DFT results

LaOI (space group R-3m)
functional: r²SCAN+D4
formation energy: -2.97 eV per atom

Nb2PtAl (space group No. 225)
functional: DFT-r2SCAN
calculated density: 10.03 g/cc
energy above the convex hull of competing phases: 482 meV/atom
cohesive energy Ec: 5.71 eV per atom
DOS at the Fermi level: 1.19 per eV per atom

ThWB2 (space group No. 62)
functional: DFT-r2SCAN
√⟨v_F²⟩: 2.36 10⁵ m/s

RbCdF3 (space group I4/mcm)
functional: DFT-r2SCAN
calculated density: 4.95 g/cc
energy above the convex hull of competing phases: -14 meV/atom
cohesive energy Ec: 3.60 eV per atom
observed: RbCdF3 (perovskite (cubic), Pm-3m): density 4.971 g/cm³ (298 K, X-ray)

Zn(SeCN)2 (space group No. 19)
functional: DFT-r2SCAN
formation energy: 0.13 eV per atom

ZnGa2O4 spinel
functional: a calculation of effective masses (r²SCAN on HSE06's structure, without spin-orbit coupling)
direction-averaged hole mass: 2.07 m0
electron density-of-states effective mass: 0.27 m0
m*e along the lightest axis: 0.27 m0
effective electron mass mn* in the direction of largest mass: 0.27 m0
interband spacing to the next-higher band at the electron band edge: 3.62 eV
DOS effective mass md* for holes: 13.14 m0

Rb2HgTe2 (space group C2/m)
functional: DFT-r2SCAN
high-frequency relative permittivity: 4.18

RbAu3S2 (space group No. 164)
functional: r²SCAN+rVV10
electron density-of-states effective mass: 0.89 m0
m*e along the lightest axis: 0.35 m0
effective electron mass mn* in the direction of largest mass: 0.46 m0
interband spacing to the next-higher band at the electron band edge: 1.05 eV
DOS effective mass md* for holes: 0.97 m0
mh* along the lightest direction: 0.39 m0

ZrOsSn (space group P-62m)
functional: DFT-r2SCAN
calculated density: 11.71 g/cc
energy above the convex hull of competing phases: -16 meV/atom
cohesive energy Ec: 6.09 eV per atom
DOS at the Fermi level: 0.20 per eV per atom

KGa2I3Br4 (space group No. 1), gap: HSE06, wavelength: 589, thickness: 500
functional: r²SCAN+rVV10 with independent particles and HSE06's gap, at long wavelengths
n(0) (IPA): 1.92
long-wavelength birefringence in the independent-particle approximation: 0.066

ThHf(CN2)N2 (space group No. 63)
functional: r²SCAN, of the electrons alone, at long wavelengths
real part of the refractive index: 2.469
optical birefringence: 0.665

Re2B3 (space group No. 194)
functional: DFT-r2SCAN
net spin moment: 0.00 μ_B/atom